orthorhombic ruthenium diboride, (100) surface plane, film thickness 7.1 Å / PBEsol / work function: 4.98 eV